Simulation summary

[r2SCAN] heavily Cd-doped InAlP2 (P-4m2) with 3.12% substitution on the Al sublattice (3.4×10²⁰ cm⁻³), ordered alloy phase, periodic dopants in the neutral charge state, lattice vectors of the r2SCAN-relaxed undoped host (remark: not checked against measurements): Δ(E_VBM − E_F) on switching on spin-orbit coupling for the pristine host in the rigid-band approximation (RBA) at the same p-type carrier density = 0.024 eV
[r2SCAN ΔSCF on r2SCAN+rVV10 geometries] bare Rh(111) slab, O atom (bonded to H and C, and to Rh of the surface) of intact adsorbed tBuOH, θ = 1.01 nm⁻² (remark: its lab check passed, but had no case like this): E_B(O 1s) (E_F = 0, calibrated to one experimental line) = 532.61 eV
[r2SCAN+rVV10] bare Cu(100) slab, C atom (in CH3; bonded to 3 H, and to 2 Cu of the surface) of the adsorbed product of the step AlMe3 → AlMe2* + Me*, θ = 0.99 nm⁻² (remark: the product may have lower forms): shortest C–H bond length = 1.09 angstrom, longest C–H bond length = 1.11 angstrom, closest C–Cu contact distance to the surface = 2.06 angstrom, distance from C to the farthest surface Cu atom bonded to it = 2.16 angstrom, height h above the top non-H atom of the adsorbate-free slab = 1.8 angstrom
[HSE06-D3(BJ)//r2SCAN+rVV10] AlN(10-10), with one NH2 on each top Al and one H on each top N, reaction N-H* + N-Ga(NH2)2* → (N)2Ga(NH2)* + NH3 (condensation; following N-H* + GaMe3 → N-GaMe2* + CH4 and then N-GaMe2* + NH3 → N-GaMe(NH2)* + CH4 and then N-GaMe(NH2)* + NH3 → N-Ga(NH2)2* + CH4; the grafted Ga is bonded to one N and one NH2 of the surface), 0.93 nm² cell (remark: not checked against measurements): ΔE‡ = 0.86 eV, reverse barrier from the adsorbed products = 0.42 eV, ΔE‡_overall, largest rise from any state to a subsequent one, desorption step included = 1.96 eV
[rev-vdW-DF2//r2SCAN+rVV10] bare C(100) (2×1) diamond surface with symmetric, unbuckled dimers, etch step CF4(g) → CF3 (on 1 C) + F (on 1 C) (CF4 breaking its C-F bond), cell area 1.01 nm² (remark: not checked against measurements; its electronic state is in doubt; r2SCAN+rVV10's magnetism here may be an artefact): ΔE_ads prior to reaction (< 0 when bound) = -0.19 eV, energy of the product state with respect to the non-interacting reactants = -1.71 eV
[LAK on r2SCAN geometries] In-Ga-O in the amorphous phase (In:Ga at. ratio 1:1), O atom (bonded to 3 Ga; 3.24 Å from the defect) at an O vacancy holding one H (charge -1; as H on metal; the missing O was bonded to 3 In and 1 Ga; nearest metals In at 1.6 Å, Ga at 1.7 Å, In at 2.4 Å, In at 2.4 Å and Ga at 3.6 Å) (remark: such values missed their lab check; a learned potential made the glass; metals trap two of the electrons, and in HSE06 such forms are almost never as stable as charge +1): ¹⁷O NMR quadrupolar coupling parameter C_Q = 6.72 MHz
[DD-PBE0 on HSE06 geometries] monoclinic gallia, nearest-neighbor Ti_Ga–Zn_Ga pair, charge +1, spin 1/2, on the Ga site with 4 O at a mean 1.84 Å and the Ga site with 6 O at a mean 2.00 Å, about C1 symmetry, nucleus: Ti with 6 O at 1.81 to 2.14 Å, part of the defect, 4.65 Å from the atom with the most spin (remark: not checked against measurements): ⁴⁷Ti QCC = 28.7 MHz
[LDA on r2SCAN+rVV10 geometries] Pca2_1 Hf0.5Zr0.5O2 (001) slab in vacuum (6 cation layers), c as polar axis, alternating Hf and Zr planes, 1×2 cell, positive face terminated by 2 OH⁻ and negative face by 2 H⁺, 2 La for Hf with 1 O vacancy per cell of 53 Å², dopants in the outermost cation layer on the positive side (remark: the same calculation in r2SCAN+rVV10 missed its lab check; includes a lasting rearrangement of the host; includes a rearrangement of a face with the dopants in the middle): E_seg vs. slab center (negative favors segregation) = -0.799 eV per La
[HSE06] diamond cubic elemental silicon, nearest-neighbor In_Si–Cr_i pair, charge 0, spin 5/2, about C3v symmetry, nucleus: Si with 3 Si at 2.33 to 2.37 Å, 1 In at 2.60 Å and 1 Cr at 2.81 Å, 2.81 Å from the atom with the most spin, mean of 3 alike (remark: the isotropic part lacks core polarization): weakest principal silicon-29 hyperfine coupling = 0.54 MHz, ²⁹Si principal hyperfine coupling constant (intermediate in magnitude) = 1.06 MHz, largest-magnitude principal value of the ²⁹Si hyperfine tensor = -3.29 MHz
[LAK on r2SCAN geometries] a-InGaZnO (In:Ga:Zn = 1:3:6), O atom (bonded to 2 Ga and 2 Zn; 3.06 Å from the defect) at an O vacancy with one H 3.6 Å away (charge -1; as H on metal; the missing O was bonded to 4 Zn; the metals nearest to the vacant site are Zn at 1.6 Å, In at 1.6 Å, Zn at 1.9 Å, Zn at 3.3 Å and Zn at 3.5 Å) (remark: such values missed their lab check; a learned potential made the glass; metals trap two of the electrons, and in HSE06 such forms are almost never as stable as charge +1; the sign means little, as η is near 1): ¹⁷O NMR quadrupolar coupling parameter C_Q = -3.18 MHz
[ωB97M-V/C-PCM//B3LYP-D4] cleavage of Si-C in Si(OH)3-C2H5(aq) under acid hydrolysis by H3O⁺, cluster model of an as-deposited or plasma-exposed low-k dielectric film, reactants plus 3 explicit H2O, etchant conc. 1 M, dissociative mechanism (remark: this method missed its lab check; probably too high, as the hydronium must stay beside the bond): Gibbs free energy of the reactant complex relative to the separated reactants at 25 °C = 25.0 kJ mol⁻¹, Gibbs energy of the first transition state relative to the separated reactants (Si-C breaks and H transfer, 25 °C) = 166.8 kJ/mol, Gibbs energy of the reaction intermediate referenced to the infinitely separated reactants (after bond scission, with no group in its place, 25 °C) = 121.1 kJ mol⁻¹, free energy of the product complex with respect to the isolated reactants at 25 °C = -50.0 kJ mol⁻¹
[rev-vdW-DF2 on r2SCAN+rVV10 geometries] amorphous SnO2, reaction Sn-O + HCl → Sn-Cl + H-O of one molecule with one Sn-O bond, at one 2.22 Å bond picked as typical, with the attacked Sn bonded to 7 O, and the leaving O to 3 Sn at angles of 113° and 139° to the bond (remark: the same calculation in r2SCAN+rVV10 missed its lab check on reaction energies; a learned potential made the glass; other bonds change too; the search is unsure in glasses with a metal; the molecule falls apart with no barrier; the attacked bond doesn't fully break): reaction energy relative to the gas-phase molecule and the pristine glass (negative = exothermic) = 2.10 eV